Computed values

With GGA-PBE, we obtain for MgSrGe (Pnma) a volume of 26 Å3/atom.
Calculations on phenakite-type FLiBe with G0W0 with the Bethe-Salpeter equation (from r²SCAN) yield a computed optical band gap (G0W0-BSE) of 11.34 eV, a lowest G₀W₀-BSE excitation energy at Q = 0 of 11.35 eV and a computed electron–hole binding energy counted in the optical gap E_opt of 1.94 eV.
With r²SCAN, we obtain for Fe2CaSe4 (P4/nbm) a ρ of 4.53 g/cm^3 and an energy of cohesion of 3.98 eV atom⁻¹.
With r²SCAN, we obtain for AlLiB14 (Imma) a magnetic moment per atom of 0.0 μB/atom.